## MgCu2(110) on PrHg(110)
r2SCAN+rVV10 results
work of interfacial separation: 2.35 J/m2
shortest interfacial contact distance: 2.56 Å
contact potential difference: 0.73 eV

## Sn(110) on Ag2ZnSiS4(010)
r2SCAN+rVV10 results
remark: this method failed a lab check: work of separation
work of interfacial separation: 0.54 J/m2

## cubic ZrO2(110) on TaON(100)
r2SCAN+rVV10 results
work of interfacial separation: 1.54 J/m2
shortest interfacial contact distance: 1.83 Å
interface dipole potential step ΔV: -0.68 eV

## Pm-3m RuAl(110) on P-6m2 NbN(10-10)
r2SCAN+rVV10 results
work of interfacial separation: 3.34 J/m2
shortest interfacial contact distance: 1.99 Å
contact potential difference: -0.85 eV

## Na(110) on LaAlO3(10−10) (rhombohedral perovskite structure)
r2SCAN+rVV10 results
remark: this method failed a lab check: a work of adhesion's change between two substrates
work of separation (WoS): 0.58 J/m2
work of adhesion (limited to the metal's work of cohesion): 0.53 J/m2
contact angle θ: 0 degrees

## V-terminated V3Si(001) covered by Y(0001)
r2SCAN+rVV10 results
work of separation (WoS): 3.05 J/m2
work of adhesion (limited to the metal's work of cohesion): 2.42 J/m2
contact angle θ: 0 degrees
equilibrium interface separation deq: 1.81 Å

## Hf3AlN(001) on PtSn(10-10)
r2SCAN+rVV10 results
work of interfacial separation: 2.68 J/m2
shortest interfacial contact distance: 2.79 Å
contact potential difference: -0.85 eV

## 1T'-MoTe2(001) on LaNi2(100)
r2SCAN+rVV10 results
work of interfacial separation: 1.32 J/m2
shortest interfacial contact distance: 2.47 Å
contact potential difference: 2.16 eV